Simulation summary

With r2SCAN+rVV10, we obtain for (Te_Se–V_Se) pair, both in one Se plane, in free-standing trigonal-prismatic (2H) monolayer WSe2 (remark: not checked against measurements) an association energy (neutral defects, energy released on pairing) of 0.04 eV.